Simulation summary

When orthorhombic RbNaBe<sub>2</sub>F<sub>6</sub> (Immm) is calculated with DFT-r2SCAN, the magnetic moment is 0.00 μB/atom. We ran DFT-PBE on orthorhombic Y<sub>3</sub>Mg<sub>2</sub>Al<sub>9</sub> (Immm) and found that its magnetic moment is 0.00 μB/atom. We ran DFT-r2SCAN on OsRhBeSi (I4/mmm) and found that its magnetic moment is 0.00 μB/atom. We ran DFT-r2SCAN on Zr5Nb9C4 (P4mm) and found that its magnetic moment is 0.00 μB/atom. When orthorhombic Mg<sub>2</sub>RuH<sub>4</sub> (Cmcm) is calculated with DFT-r2SCAN, the magnetic moment is 0.00 μB/atom. When monoclinic CaAgI<sub>3</sub> (C2/m) is calculated with r²SCAN+rVV10, the magnetic moment is 0.00 μB/atom. We ran DFT-r2SCAN on cubic AgCo<sub>8</sub>S<sub>8</sub> (Fm-3m) and found that its magnetic moment is 0.00 μB/atom. We ran DFT-r2SCAN on tetragonal K<sub>3</sub>V(O<sub>2</sub>)<sub>4</sub> (I-42m) and found that its magnetic moment is 0.00 μB/atom.